First-principles data

bare TiN(100), reaction MoO2Cl2 → MoO2Cl* + Cl* at a full inhibitor layer of 1,3-diisopropylimidazol-2-ylidene (bound by IiPr → C9H15N2* + ½ H2; 1.7 per nm²), 1.78 nm² cell by r2SCAN+rVV10 (remark: not checked against measurements; from a constrained structure, not a true saddle; its electronic state is in doubt) -> ETS relative to the separated reactants -3.45 eV, activation energy from the adsorbed state 0.55 eV, ΔETS, inhibited minus uninhibited surface, each at its best site 0.50 eV
OH-terminated amorphous HfO2 (6.7 OH nm⁻²), reaction O-H* + HfCpCl3 → O-HfCl3* + CpH (HfCpCl3 = trichloro(cyclopentadienyl)hafnium) at a full inhibitor layer of aniline (bound by aniline + OH* → C6H6N* + H2O; 4.2 per nm²), 1.19 nm² supercell by r2SCAN+rVV10 (remark: not checked against measurements; a surface atom is drawn up, over an unknown barrier; from a constrained structure, not a true saddle; one patch of a glass that a learned potential made; the inhibitors move aside, over an unknown barrier) -> ETS relative to the separated reactants 3.14 eV, activation energy from the adsorbed state 3.74 eV, ΔETS, inhibited minus uninhibited surface, each at its best site 4.38 eV
bare (111) face of copper, reaction [C6H12BO2]* + HfCl4 → Cl* + [C6H12BO2]HfCl3* at a full inhibitor layer of pinacolborane (bound by HBpin → BC6H12O2* + ½ H2; 2.7 per nm²), 1.48 nm² supercell by optB88-vdW//r2SCAN+rVV10 (remark: not checked against measurements; the top may be a constrained point on the way into the layer) -> ETS relative to the separated reactants 1.45 eV
bare (110) face of tungsten, reaction Ru(tmm)(CO)3 → Ru(tmm)(CO)2* + CO* (Ru(tmm)(CO)3 = tricarbonyl(trimethylenemethane)ruthenium) at a full inhibitor layer of aniline (bound by aniline → C6H6N* + ½ H2; 2.7 per nm²), 1.48 nm² supercell by rev-vdW-DF2//r2SCAN+rVV10 (remark: not checked against measurements) -> ETS relative to the separated reactants -0.07 eV, activation energy from the adsorbed state 0.54 eV, ΔETS, inhibited minus uninhibited surface, each at its best site 4.85 eV, ΔE_rxn (separated reactants → adsorbed products) -1.01 eV
bare Ru(0001), reaction Hf(NMe2)4 → Hf(NMe2)3* + NMe2* (Hf(NMe2)4 = tetrakis(dimethylamido)hafnium) at a full inhibitor layer of (dimethylamino)dimethyl(octyl)silane (bound by SiMe2(nOct)(NMe2) → SiC12H28N* + ½ H2; 1.9 per nm²), less one molecule per cell,, 1.57 nm² cell by r2SCAN+rVV10 (remark: not checked against measurements; the reference layer relaxed to a lower form) -> ETS relative to the separated reactants 0.35 eV, activation energy from the adsorbed state 1.58 eV, ΔETS, inhibited minus uninhibited surface, each at its best site 3.55 eV, ΔE_rxn (separated reactants → adsorbed products) -0.04 eV
methylated amorphous SiO2 (a model of SiOCH), with 2.8 Si-CH3 and 1.4 OH per nm², reaction O-H* + Mn(EtCp)2 → O-Mn(EtCp)* + EtCpH (Mn(EtCp)2 = bis(ethylcyclopentadienyl)manganese), 1.45 nm² cell by rev-vdW-DF2//r2SCAN+rVV10 (remark: r2SCAN+rVV10 missed its lab check on barriers; one patch of a glass that a learned potential made; the gas's spin state is unsure; the slab may have a lower form) -> ETS relative to the separated reactants -0.57 eV